Calculated properties

1. GaScY4Ge2 [Cmcm, #63]: r2SCAN net moment 0.00 μB per atom
2. Zn3BaLiAs3 [R3m, #160]: r2SCAN+rVV10 volume 21.2 Å³ per atom